First-principles data

[r²SCAN] InGaZnO4 (amorphous), In atom (bonded to 6 O; 2.61 Å from the defect) at interstitial H (charge +1; as a hydroxyl; nearest metals Ga at 2.4 Å, Ga at 2.5 Å, In at 2.5 Å, In at 2.6 Å and Zn at 3.3 Å) (remark: not checked against measurements; a learned potential made the glass; without the cell's charged background, about 0.2 eV higher per unit of positive charge; with the core hole its sign may differ): initial-state In 1s core-level shift (CLS) from the mean In binding energy in the defect-free film = 0.07 eV, In 1s BE shift (initial state only, same atom, defective minus pristine) = 0.19 eV